Within GGA-PBEsol, IrAgGe2 (space group Pmn21) is found to have an E_f of -0.06 eV per atom.
the lithium barium indium chloride LiBaInCl6 (space group P312) was studied in r²SCAN, where its E_f equals -2.04 eV per atom.
the zirconium cobalt germanide ZrCoGe (space group P4/nmm) was studied in GGA-PBEsol, where its E_f equals -0.76 eV per atom.
Within MACE-MPA-0 (machine-learned potential), Ti2MoWCo6Pt6 (space group I-42m) is found to have an E_f of -0.28 eV per atom.
Within vdW-DF3-opt2, CsHBr2 (space group I4/mcm) is found to have an E_f of -1.27 eV per atom.
An atomically thin sheet of SbNbSe4 (space group C2/m) (1 layer) was studied in PET-OMat-S (machine-learned potential) (remark: doubtful: it includes the strain energy of another functional's geometry), where its E_f equals -0.48 eV per atom.
Within HSE06, the lanthanum tantalum niobium oxide La2TaNbO8 (space group C2) is found to have an E_f of -3.37 eV per atom.
An atomically thin sheet of hafnium vanadium telluride Hf2VTe6 (space group C2/m) (1 layer) was studied in rVV10, where its E_f equals -0.45 eV per atom.
Rb2CuAuCl2Br4 (space group I4/mmm) was studied in r²SCAN, where its E_f equals -1.21 eV per atom.
the calcium iron carbide CaFeC (space group P4/nmm) was studied in mBEEF (remark: doubtful: it includes the strain energy of another functional's geometry), where its E_f equals 0.01 eV per atom.
TaSn2S3Te2Se (space group Cm) was studied in r2SCAN+D3(BJ), where its E_f equals -0.53 eV per atom.
Within GGA-PBEsol, NaSrPb3B3N6 (space group R-3m) is found to have an E_f of -0.35 eV per atom.
V15Co (space group Cmmm) was studied in HSE06 (remark: doubtful: it relaxed to a cell whose proportions differ from the given one's by over 8%), where its E_f equals -0.03 eV per atom.
Within GGA-PBEsol, intermetallic VNi3 (space group Pmmn) is found to have an E_f of -0.27 eV per atom.
BaPbUCoO6 (space group F-43m) was studied in GGA-PBEsol, where its E_f equals -2.22 eV per atom.
Rb2CuAuI2Br4 (space group Fmmm) was studied in LDA (remark: doubtful: it includes the strain energy of another functional's geometry), where its E_f equals -1.04 eV per atom.
Within GGA-PBEsol, Sc8InS4 (space group I4/m) is found to have an E_f of -1.30 eV per atom.
Within HSE06, HfTe2Cl2 (space group C2/m) (remark: doubtful: it includes the strain energy of another functional's geometry) is found to have an E_f of -1.17 eV per atom.
Within HSE06, the yttrium bismuth oxide YBiO4 (space group C2/c) is found to have an E_f of -2.02 eV per atom.
Within GGA-PBEsol, LiSr4Ta2NbO12 (space group I4/mmm) is found to have an E_f of -2.98 eV per atom.
Within PET-MAD-S 1.6 (machine-learned potential), Ti5Si2N3 (space group Immm) is found to have an E_f of -1.28 eV per atom.
Within HSE06, Hf3Ti3Ge2Si (space group P-62m) (remark: doubtful: it includes the strain energy of another functional's geometry) is found to have an E_f of -0.81 eV per atom.
Pb5S2Se3 (space group Immm) was studied in r²SCAN, where its E_f equals -0.68 eV per atom.
Within GGA-PBEsol, ZrInSeS (space group R3m) is found to have an E_f of -1.09 eV per atom.
In the lab, Zn2SiO4 (R-3) shows a formation enthalpy of -1636.7 kJ/mol (298 K). Zn2SiO4 phase II was studied in LDA (remark: doubtful: it includes the strain energy of another functional's geometry), where its E_f equals -2.29 eV per atom.
Within GGA-PBEsol, the strontium aluminum niobium oxide SrAlNbO5 (space group C2/c) is found to have an E_f of -3.00 eV per atom.
CoPSe (space group Pbca) was studied in r²SCAN, where its E_f equals -0.49 eV per atom.
the titanium chromium phosphide TiCr6P4 (space group P-6m2) was studied in GGA-PBEsol, where its E_f equals -0.63 eV per atom.
Within r²SCAN, the rubidium gallium iodide Rb4GaI5 (space group I4) is found to have an E_f of -1.55 eV per atom.
Within rev-vdW-DF2, Bi2Sb4Se9 (space group P-1) is found to have an E_f of -0.31 eV per atom.
Within HSE06, the scandium zirconium nitride Sc2Zr3N4 (space group P-3m1) (remark: doubtful: it includes the strain energy of another functional's geometry) is found to have an E_f of -1.77 eV per atom.
Within GGA-PBEsol, FeMoCo16 (space group C2/m) is found to have an E_f of 0.04 eV per atom.